Simulation summary

r2SCAN+rVV10 run on orthorhombic ordered Mo0.5W0.5Si2 (Cmmm), neutral Si-site vacancy (next to 3 Mo, 5 Si and 2 W), supercell of 36 atoms finished: density of states within about 0.4 eV of the Fermi level = 0.293 states/eV per atom